- Ba2AuAg3Sn4 (P-4m2), neutral Ba vacancy, 30-atom cell: PBEsol (remark: doubtful: it relaxed to a cell whose proportions differ from the given one's by over 8%) mean density of states in a window of roughly ±0.4 eV centred on EF 0.494 states/eV per atom
- Na2K (#194), neutral Na self-interstitial, 36-atom cell: BLYP mean density of states in a window of roughly ±0.4 eV centred on EF 0.534 states/eV per atom